Simulation summary

| Formula | Symmetry | Method | Formation energy referenced to the R3m phases of LaCsSeTe and LaCsSTe [meV per atom] |
|---|---|---|---|
| ordered LaCsSe0.25S0.75Te | R3m | HSE06 | 1.095 |
| ordered LaCsSe0.5S0.5Te | Pm | SG4 | 1.410 |